{"formula": "ordered CuS0.5Se0.5", "sg": "P3m1", "case": "-2% isotropic strain within the (100) plane", "xc": "SevenNet-l3i5 (machine-learned potential)", "mean atomic volume [Å^3/atom]": 18}
{"formula": "InGaAl2O6", "sg": "R3", "case": "at p = 2.5 GPa", "xc": "DFT (PBEsol)", "electron band mass [m0]": 0.30}